Relaxed structures from a DFT study of Si substituting for W at the coincidence interface of tetragonal WSi2(110) with Ti-terminated TiN(111)

They can include metastable forms and reference structures, such as a clean host or a free molecule. Learned potentials proposed many of the starting structures, and made any amorphous part.

A slab (N27Si49Ti36W23, net moment 3.8 μB), relaxed in r2SCAN with the first 30 atoms held:
135
Lattice="9.0291 0 0 4.4596 7.8509 0 0 0 33.88" pbc="T T F"
N 1.391 0.818 12.52
N 4.408 0.818 12.522
N 7.414 0.821 12.527
N 2.881 3.44 12.522
N 5.901 3.442 12.517
N 8.901 3.417 12.461
N 4.369 6.053 12.527
N 7.361 6.063 12.461
N 10.404 6.063 12.454
Ti 8.886 5.18 13.422
Ti 10.402 2.576 13.632
Ti 7.371 7.783 13.632
Ti 4.413 2.576 13.725
Ti 7.414 2.59 13.675
Ti 5.907 5.179 13.675
Ti 11.871 5.183 13.668
Ti 10.363 7.774 13.668
Ti 13.374 7.792 13.751
Si 8.937 2.497 15.885
Si 11.16 3.834 15.91
Si 6.61 3.855 15.916
Si 6.579 6.549 15.885
Si 11.193 6.523 15.89
Si 8.839 7.822 15.91
W 6.65 1.259 16.034
W 4.373 5.172 16.034
W 8.887 5.18 15.976
W 2.151 1.26 16.056
Si 4.372 2.553 16.194
Si 13.402 7.808 16.215
Si 7.43 0.833 4.63
Ti 7.409 2.534 6.487
Ti 4.402 2.566 6.489
Ti 10.416 2.563 6.489
Ti 5.884 5.183 6.51
Ti 8.893 5.185 6.51
Ti 11.908 5.186 6.49
Ti 7.373 7.804 6.51
Ti 10.41 7.821 6.485
Ti 13.365 7.819 6.485
N 2.898 1.7 7.602
N 5.904 1.697 7.617
N 8.922 1.695 7.617
N 4.381 4.309 7.604
N 7.392 4.326 7.606
N 10.41 4.308 7.596
N 5.881 6.921 7.607
N 8.87 6.923 7.602
N 11.894 6.924 7.615
Ti 1.401 0.816 8.822
Ti 4.406 0.817 8.821
Ti 7.418 0.822 8.83
Ti 2.885 3.438 8.81
Ti 5.897 3.442 8.822
Ti 8.9 3.441 8.804
Ti 4.378 6.055 8.828
Ti 7.38 6.057 8.803
Ti 10.387 6.058 8.804
N 8.893 5.182 10.045
N 4.399 2.567 10.079
N 7.403 2.558 10.065
N 10.415 2.554 10.059
N 5.87 5.185 10.065
N 11.912 5.189 10.06
N 7.36 7.809 10.066
N 10.384 7.806 10.066
N 13.389 7.798 10.073
Ti 2.905 1.7 11.332
Ti 5.899 1.695 11.345
Ti 8.918 1.696 11.31
Ti 4.379 4.303 11.345
Ti 7.372 4.299 11.269
Ti 10.422 4.303 11.269
Ti 5.873 6.928 11.312
Ti 8.883 6.947 11.27
Ti 11.88 6.923 11.314
Si 5.533 0.597 18.247
Si 7.779 1.912 18.246
W 10.026 3.219 18.25
Si 3.245 4.527 18.247
Si 7.77 4.53 18.205
Si 5.498 5.831 18.246
Si 10.004 5.83 18.205
W 7.745 7.139 18.25
Si 1.036 0.61 18.314
Si 3.251 1.9 18.304
W 5.529 3.225 18.28
W 12.243 7.133 18.28
W 6.66 1.247 20.527
W 2.143 1.254 20.547
Si 4.403 2.57 20.548
Si 8.91 2.573 20.523
Si 6.636 3.869 20.542
Si 11.141 3.87 20.52
W 4.368 5.185 20.527
W 8.885 5.178 20.528
Si 6.632 6.487 20.523
Si 11.133 6.487 20.543
Si 8.861 7.786 20.52
Si 13.371 7.789 20.546
Si 1.026 0.604 22.807
Si 5.533 0.608 22.797
Si 3.273 1.912 22.833
Si 7.771 1.911 22.797
W 5.515 3.217 22.778
W 10.029 3.215 22.794
Si 3.256 4.521 22.797
Si 7.76 4.523 22.823
Si 5.494 5.823 22.797
Si 9.996 5.825 22.799
W 7.743 7.142 22.794
W 12.256 7.14 22.816
W 6.65 1.263 25.046
W 4.377 5.168 25.046
W 2.162 1.265 25.066
Si 8.913 2.565 25.073
Si 11.144 3.867 25.073
W 8.865 5.166 25.064
Si 6.627 6.492 25.073
Si 11.136 6.488 25.096
Si 8.86 7.789 25.073
Si 13.378 7.793 25.097
Si 4.436 2.588 25.158
Si 6.593 3.844 25.155
W 10.028 3.216 27.213
W 7.743 7.141 27.213
W 12.257 7.141 27.219
Si 5.575 0.575 27.305
Si 7.779 1.859 27.305
Si 3.248 4.573 27.305
Si 5.453 5.856 27.305
Si 1.063 0.625 27.401
Si 3.232 1.887 27.363
Si 7.796 4.544 27.362
Si 9.964 5.806 27.4
